Calculated properties

LAK on r2SCAN geometries gives a Zn atom (bonded to 4 O at 1.94 to 2.00 Å) in am-InGaZnO4 (defect-free, quenched sample 8) (remark: such values missed their lab check; a learned potential made the glass) a ⁶⁷Zn quadrupole coupling constant (C_Q) of 17.1 MHz.
HSE gives an O vacancy near the interface of amorphous SiO2 on amorphous InGaZnO4 (model 2) (1.3 Å into the amorphous InGaZnO4 from interface 2, total charge +2, reaction: H in the O vacancy + H on a nearby anion → the vacancy + H2) (remark: one path at one site in one model; not checked against measurements) an activation energy for the reverse reaction, E_a,r of 0.18 eV.
ωB97X-D3(BJ) gives gaseous Hf(NMe2)(OMe)⁻ (doublet, anion of: (dimethylamido)(methoxo)hafnium) (remark: more diffuse functions might bind the anion more) a Hirshfeld atomic charge of Hf of -0.19 e, a net Hirshfeld charge on the dimethylamide ligand of -0.43 e, a methoxo ligand charge (Hirshfeld) of -0.37 e, a Hf Hirshfeld spin population of 0.98, an integrated spin density on the dimethylamido moiety (Hirshfeld partitioning) of 0.02 and an OCH3 group spin population (Hirshfeld) of 0.00.
r²SCAN gives an In atom (neighbours O at 2.04, 2.06, 2.07 and 2.07 Å; nearest metal Ga at 3.27 Å; 5.02 Å from the defect) at an O vacancy (charge +1; the missing O was bonded to 1 In, 1 Ga and 1 Zn; nearest metals Ga at 1.9 Å, Zn at 2.5 Å, In at 2.6 Å, In at 3.1 Å and Ga at 3.4 Å) in In-Ga-Zn oxide (amorphous, 3:2:1 metal atomic ratio) (remark: not checked against measurements; a learned potential made the glass; it may ionize in a larger cell; this method's Ga and In couplings were 30 to 70% too small in two measured radicals; the isotropic part lacks core polarization; this form is never the stable one in HSE06) an a_iso(¹¹⁵In) of 186 MHz, a ¹¹⁵In A-tensor principal value (smallest by absolute value) of 183 MHz, a second-strongest principal hyperfine coupling to the indium-115 nucleus of 183 MHz and a largest-magnitude principal value of the ¹¹⁵In hyperfine tensor of 193 MHz.
transition-state theory on HSE06-D3(BJ)//r2SCAN+rVV10 predicts that the ligand transfer F* + Al(CH3)3 → CH3* + AlF(CH3)2, which hands CH3 to a top La atom (originally bonded to 9 F) on (0001) facet of LaF3 (1.33 nm² cell) (remark: r2SCAN+rVV10 missed its lab check on barriers; a higher saddle may lie on the way; a lower path may exist; the products lie above the transition state) has a lg(r/s⁻¹) per free surface site at 350 °C, starting from the gas at a pressure of 1 Torr of -1.9, a base-10 logarithm of the forward rate constant in s⁻¹ at 150 °C, with the adsorbed state as the initial state of -7.3, a base-10 logarithm of the forward rate constant in s⁻¹ at 250 °C, with the adsorbed state as the initial state of -3.6 and a base-10 logarithm of the forward rate constant in s⁻¹ at 350 °C, with the adsorbed state as the initial state of -1.1.
RPBE on rescaled r2SCAN geometries predicts that an excess fluorine atom in a-TiSi (in one cell, at the highest saddle of the easiest endless path, with nearby atoms Si 1.93, Ti 2.13, Ti 2.37, Ti 2.54 Å away, without zero-point energy) (remark: not checked against measurements; for H in metallic glasses such barriers are mostly above the measured ones; a learned potential made the glass) has a permeation activation energy (per atom, referenced to gas-phase F2) of -0.92 eV.
RPBE predicts that regular Hf–O bond near the interface between amorphous InGa3Zn2O8 and amorphous HfO2 on top of it (3.0 Å into the amorphous HfO2 from interface 1, total charge 0, reaction: Hf-O + H2O → Hf-OH + H-O) (remark: one path at one site in one model; may include a change elsewhere in the stack; the products have a lower arrangement; not checked against measurements) has a final-state energy relative to the isolated neutral site and gas-phase H2O of 1.56 eV.
DD-PBE0 predicts that interstitial Cl in amorphous Ga-Zn oxide (Ga:Zn = 1:1) (at a site where it rests at charge -1 as a chloride ion, with Cl bonded to Zn at 2.26 Å, Zn at 2.38 Å, Ga at 2.67 Å, Fermi level at the conduction band minimum, against ½Cl2) (remark: a learned potential made the glass; not checked against measurements; one site in one model) has an energy required to form the defect in charge state -1 of -1.43 eV.
PBE0-D3(BJ)/SMD//B3LYP-D4 predicts that the aqueous cleavage of the Si-O bond of Si(CH3)(OH)2-OSiH3 (a cluster model of a low-k organosilicate) by HF with HCl (3 further explicit waters, etchant at 1 mol/L, its parts already together, associative path) (remark: this method missed its lab check; the change with temperature is unreliable) has a log10 k (Eyring, per bond, k in s⁻¹, 80 °C, 1 M preassociated etchant) of 1.8.
rev-vdW-DF2 predicts that the reaction H2* → 2 H* on Ni/Si-terminated NiSi(111) precovered with 5.2 H per nm² (1.16 nm² cell) (remark: this method missed its lab check on clean surfaces' barriers; the layer rearranges into a higher form than its reference, and a lower one may exist; the search may have missed a lower arrangement of the layer; it binds differently on the clean surface) has an E_TS(covered) − E_TS(clean), both relative to the gas phase of 0.38 eV.
B3LYP-D4/C-PCM with no outer waters predicts that [TiF5(H2O)]⁻ dissolved in water (octahedral, singlet) has a length of the O–H bond to the most positive H atom of 0.971 angstrom, a ZPE correction of 90.8 kJ/mol and a coordination number of Ti of 6.
r²SCAN gives a substitutional oxygen atom in diamond-cubic Ge (in its lowest form at each charge) a lowest principal elastic dipole moment at charge -2 and E_F = E_v (positive sign: defect expands the lattice) of -13.2 eV, an intermediate principal double-force moment of the defect (elastic dipole, positive = expansive), charge -2, Fermi level at the top of the valence band of 0.4 eV and a largest elastic dipole eigenvalue at charge -2, Fermi energy at the valence-band maximum (positive if the lattice expands) of 2.3 eV.
RPBE on rescaled rev-vdW-DF2 geometries gives W in place of one Si atom 0.6 Å below the Si-terminated C54-TiSi2(111) surface (axes a < b < c) (remark: the same calculation in rev-vdW-DF2 missed its lab check on pure metals; the clean surface is partly reconstructed) an energy to replace one silicon atom with tungsten using the elemental solids as reservoirs of 2.58 eV and an energy change on moving the impurity to this site from an equivalent site 4.4 Å below the surface of 0.69 eV.
r²SCAN predicts that an O atom (bonded to 3 Ga; to 2 Ga and 1 Zn without the defect; 3.73 Å from the defect) at an O vacancy holding one H (charge +1; as H on metal; the missing O was bonded to 3 Ga; nearest metals Ga at 1.9 Å, Ga at 2.3 Å, Ga at 2.3 Å, Zn at 2.5 Å and Ga at 3.4 Å) in In-Ga-Zn oxide (amorphous, 1:2:1 metal atomic ratio) (remark: such values missed their lab check; a learned potential made the glass; the sign means little, as η is near 1) has an oxygen-17 quadrupolar coupling C_Q of 3.57 MHz and an EFG tensor asymmetry of 0.99.
harmonic transition-state theory on RPBE//rev-vdW-DF2 predicts that the reaction Cu(CH3CH(CH3)NC(CH3)NC(CH3)CH3)* → Cu* + CH3CH(CH3)NC(CH3)NC(CH3)CH3* on Cu(111) has a base-10 logarithm of the forward reaction rate constant in s⁻¹ at 200 °C of -13.5, a base-10 logarithm of the forward reaction rate constant in s⁻¹ at 300 °C of -9.4, a base-10 logarithm of the forward reaction rate constant in s⁻¹ at 400 °C of -6.4 and a log10 of the reverse rate coefficient in s⁻¹ per surface site at 300 °C, for unit coverages of the reacting species of 8.5.
HSE06 on r2SCAN geometries gives an O atom (bonded to 3 In and 1 Zn; 3.54 Å from the defect) at interstitial H (charge -1; as a hydroxyl; nearest metals Zn at 2.4 Å, Zn at 2.4 Å, Ga at 2.5 Å, Zn at 2.6 Å and Ga at 2.8 Å) in In-Ga-Zn oxide (amorphous, 4:2:3 metal atomic ratio) (remark: such values missed their lab check; a learned potential made the glass; it may ionize in a larger cell; metals trap two of the electrons, and in HSE06 such forms are almost never as stable as charge +1) an oxygen-17 quadrupolar coupling C_Q of -1.34 MHz.
ωB97X-D3(BJ) gives gaseous AlBr⁻ (doublet, anion of: aluminium monobromide) a ZPE of 0.017 eV and a harmonic vibrational frequency of 275 cm^-1.
r2SCAN on HSE06 geometries predicts that a pair made of interstitial oxygen and the hydrogen interstitial in α-quartz O2Si (charge 0, spin 1/2, about C1 symmetry, nucleus: Si with 5 O at 1.63 to 1.95 Å, 1.95 Å from the atom with the most spin) (remark: the isotropic part lacks core polarization) has a Fermi-contact hyperfine coupling a for silicon-29 of 21.1 MHz and a ²⁹Si dipolar hyperfine coupling T (A∥ = a_iso + 2T) of -0.71 MHz.
r2SCAN+rVV10 gives one H2 molecule in TiSi2O6 in non-crystalline form (at one cell's lowest site, centred 3.13 Å from the nearest atom of the undisturbed glass, closest contact H to O 2.84 Å, at rest) (remark: a learned potential made the glass) a net AIM charge on the molecule of 0.00 e, a bond length of the molecule of 0.747 angstrom, a maximum atomic displacement of the glass of 0.03 angstrom and a deformation energy of the glass of 0.00 eV.
optB88-vdW//rev-vdW-DF2 gives the reaction Al(N(CH3)2)3Br* → Al(N(CH3)2)3* + Br* on Al-terminated γ-TiAl(110) (remark: this method puts whole depositions too far uphill) an energy change of the surface reaction, each species adsorbed on its own of 0.08 eV.
r2SCAN+rVV10 on rescaled r2SCAN geometries predicts that H trapped at a vacancy of Si in Mo3Si in Pm-3n (remark: not checked against measurements) has a log₁₀ c_v for 50% H trapping at 100 °C (c_v in vacancies per host atom) of -21.2, a log₁₀ c_v for 50% H trapping at 400 °C (c_v in vacancies per host atom) of -12.1 and a log₁₀ c_v for 50% H trapping at 800 °C (c_v in vacancies per host atom) of -7.8.
PBEsol on HSE06 geometries gives a phosphorus vacancy in zinc-blende InP in F-43m, No. 216 (charge 0, spin 1/2, about D2d symmetry, nucleus: P with 4 In at 2.55 to 2.57 Å, 2.57 Å from the atom with the most spin, mean of 8 alike) (remark: this charge is never the stable one; a mean over unlike nuclei or directions) a net spin within the atom's Voronoi cell of 0.038 electrons.
HSE06 on r2SCAN+rVV10 geometries gives wurtzite AlN with Ca on 8.33% of the cation sites and Si on 8.33% of the cation sites ((0001) film at 0% biaxial strain, one quasi-random Al40Ca4Si4N48 cell, uniform polarization reversal through the layered hexagonal structure) (remark: not checked against measurements) a switching barrier E_b of 463.8 meV per formula unit.
scalar-relativistic CCSD(T) predicts that an isolated neutral Cr–Se atom pair (lowest electronic state found, classical scattering by the repulsive part of the potential, by centre-of-mass energy) (remark: not checked against measurements) has a momentum-transfer cross section at 100 eV of 3.82 Å², a momentum-transfer cross section at 300 eV of 2.35 Å² and a momentum-transfer cross section at 1000 eV of 1.21 Å².
r2SCAN+rVV10 gives 1T-HfSe2 monolayer, free-standing, with adjacent upper-face and lower-face Se vacancies at minimum separation and one Al atom (remark: not checked against measurements; the empty opening is metastable) a permeation barrier across the sheet, referenced to the landing site of 0.56 eV.
rev-vdW-DF2 gives gaseous GaC9H19N2 in the saturated vapor over solid Ga2(C7H13N2)2(Me)4 (C7H13N2 has SMILES CC(C)[N-]C1=NCCC1) (molecular crystal, space group P21/c, 2 formula units per primitive cell, hypothetical packing copied from the Al analogue) (remark: this method missed its lab check on differences between like compounds; melting and decomposition are ignored; this method overstates metal-organics' vapor pressures, on average over tenfold; this functional's sublimation energies depend on the pseudopotentials) a mole fraction at T(P_vap = 1 Torr) of 1.
PBE0-D3(BJ) on r2SCAN+rVV10 geometries predicts that one N2 molecule in AlN in non-crystalline form (at one cell's lowest site, centred 2.49 Å from the nearest atom of the undisturbed glass, closest contact N to Al 2.07 Å) (remark: not checked against measurements; a learned potential made the glass; for the intact gas, which may also react with the glass; the gas is partly an ion, which semilocal DFT favours) has a dissolution energy (referenced to the free gas, negative if favorable) of 1.52 eV.
rev-vdW-DF2 gives outward hopping of H atoms at the Al-terminated (001) facet of θ-CuAl2 (1.4 H atoms/nm², from its most stable site up to 2.15 Å deep to that on the surface) (remark: not checked against measurements) an attempt frequency ν_0 (T = 300 °C) of 1.1e+13 s⁻¹.
optB88-vdW//rev-vdW-DF2 predicts that Ru(C6H6)(chd) adsorbed on Ru(0001) precovered with 7.5 O per nm² (1.59 nm² cell, chd: 1,3-cyclohexadiene) (remark: the same calculation in rev-vdW-DF2 missed its lab check on clean surfaces) has an E_ad (negative = bound) of -1.38 eV and an adsorption energy difference from the bare surface (positive if weaker) of 0.27 eV.
optB88-vdW//rev-vdW-DF2 predicts that the reaction Ni(CH2CHCH2)* + H* → Ni* + CH3CHCH2* on Si-terminated NiSi2(111) (remark: the same calculation in rev-vdW-DF2 missed its lab check; the saddle is only one stage's, and another may be higher; DFT didn't follow the whole path) has a ΔE‡ from the separately adsorbed reactants of 2.14 eV.
B2GP-PLYP-D3(BJ)//ωB97X-D3(BJ) gives the FeCl + O⁺ + 2e⁻ channel in the electron ionization of gas-phase FeOCl (remark: not checked against measurements; a ground state's spin is unsure) a thermochemical onset at 0 K of 18.27 eV.
HSE06 + Boltzmann transport with a constant mean free path predicts that YCoGe2 in Cmcm (r2SCAN structure, axes c < a < b) (remark: not checked against measurements) has a Δρ_⊥/ρ_0 (orbital, averaged over three axes, Bλ = 100 T·nm) of 1.3 %, a Δρ_⊥/ρ_0 (orbital, averaged over three axes, Bλ = 1000 T·nm) of 37 %, an orbital Δρ/ρ (B ∥ I, three-axis average, Bℓ = 100 T nm) of 0.65 % and an orbital Δρ/ρ (B ∥ I, three-axis average, Bℓ = 1000 T nm) of 18 %.